Formula  Symmetry  System  Theory  Remark  Result
orthorhombic Bi2CoIrSe2 (bismuth cobalt iridium selenide)  P2_12_12_1  (001) slab  r2SCAN meta-GGA  on (001), next to Ir  Ea(H2* dissociation, r2SCAN) 0.02 eV; E_ads(dissociated H2, adjacent fragments, r2SCAN) -0.49 eV; DFT-r2SCAN transition-state energy for bond cleavage in H2 -0.48 eV
Ti2TaNbAu2N2  P21/m  -  r2SCAN meta-GGA  -  formation energy per atom -1.00 eV per atom
monoclinic NaSrBO3 (sodium strontium orthoborate)  P2_1/c  -  r2SCAN meta-GGA  -  formation energy per atom -2.76 eV per atom
Ce3CmO8  Pm-3m  element: O  r2SCAN meta-GGA  -  O vacancy formation energy E_vac at the surface 0.76 eV
orthorhombic Li2MgO2 (lithium magnesium oxide)  Pmma  (201) slab  r2SCAN meta-GGA  on (201), nearest to Li and O  r2SCAN E_act for surface dissociation of H2 (gas-phase initial state) 0.08 eV; Ea(H2* dissociation, r2SCAN) 0.16 eV; DFT-r2SCAN transition-state energy for bond cleavage in H2 0.08 eV
trigonal Li13InNb14O28 (lithium indium niobium oxide)  P3  -  r2SCAN meta-GGA  -  magnetic moment per atom 0.04 μB per atom
Zr3In2N2  P63/mmc  -  r2SCAN meta-GGA  -  mass density 7.58 g/cc; cohesive energy (E_coh) 5.64 eV per atom; electronic density of states at the Fermi level N(EF) 0.371 per eV per atom
tetragonal SrCdHf2O6 (strontium cadmium hafnium oxide)  P4_2/nmc  -  r2SCAN meta-GGA  -  mass density 8.32 g/cc; decomposition energy ΔEd (compound minus competing phases) 1 meV atom⁻¹; cohesive energy (E_coh) 6.48 eV per atom